DFT results

Task: estimate the r2SCAN meta-GGA result for the Cu_Al substitutional defect at the (101) symmetric [010]-tilt grain boundary in θ-CuAl2 (occupying an Al lattice site 3.5 Å away from the interface plane, one antisite in 0.92 nm²) (remark: not checked against measurements; a lower structure of the clean boundary exists).
Answer: segregation energy from substitutional solution in the CuAl2 bulk (negative when the solute is bound) -0.08 eV